Calculated properties

WN(10-10) (P-6m2)/Ge(111) (Fd-3m) junction, coincidence cell 3 by r2SCAN+rVV10 (remark: this method failed a lab check: work of separation) => W_sep 1.49 J/m2
TiSi2(001) (Fddd)/CaMg2As2(10-11) (P-3m1) junction by r2SCAN+rVV10 (remark: this method failed a lab check: work of separation) => W_sep 1.05 J/m2
AuZn(110) (Pm-3m)/InS(010) (Pnnm) junction, coincidence cell 3 by r2SCAN+rVV10 (remark: this method failed a lab check: work of separation) => W_sep 1.36 J/m2
BaTiO3(110) (P4mm)/ZnSiAs2(110) (I-42d) junction by r2SCAN+rVV10 => W_sep 1.35 J/m2, shortest distance across the interface 1.69 Å, interface dipole potential step ΔV -1.69 eV
MoP(10-11) (P-6m2)/W2C(101) (Pbcn) junction by r2SCAN+rVV10 => W_sep 4.19 J/m2, shortest distance across the interface 2.20 Å, contact potential difference Φ(MoP) − Φ(W2C) -0.0680 eV
In(110) (I4/mmm)/Nb21S8(100) (I4/m) junction by r2SCAN+rVV10 => W_sep 2.24 J/m2, shortest distance across the interface 2.96 Å, contact potential difference Φ(In) − Φ(Nb21S8) 0.150 eV
P42/mnm MgF2(100) on F-43m ErNiSb(110) by r2SCAN+rVV10 => W_sep 0.633 J/m2, shortest distance across the interface 2.34 Å, interface dipole potential step ΔV -0.222 eV
ThNi2(0001) (P6/mmm)/MoTe2(0001) (P6_3/mmc) junction by r2SCAN+rVV10 (remark: this method failed a lab check: work of separation) => W_sep 1.26 J/m2
R-3m RbTbSe2(10-14) on Pnma LaScO3(111) by r2SCAN+rVV10 => W_sep 1.07 J/m2, shortest distance across the interface 2.23 Å, interface dipole potential step ΔV 1.25 eV
CaO(100) (Fm-3m)/Mg2PN3(100) (Cmc2_1) junction by r2SCAN+rVV10 => W_sep 0.708 J/m2, shortest distance across the interface 2.15 Å, interface dipole potential step ΔV -0.752 eV
InS(010) (Pnnm)/Bi2O2Te(103) (I4/mmm) junction, coincidence cell 2 by r2SCAN+rVV10 => W_sep 1.04 J/m2, shortest distance across the interface 2.22 Å, interface dipole potential step ΔV 1.58 eV
BN(100) (F-43m)/BaTiO3(100) (P4mm) junction by r2SCAN+rVV10 => W_sep 2.94 J/m2, shortest distance across the interface 1.37 Å, interface dipole potential step ΔV 0.223 eV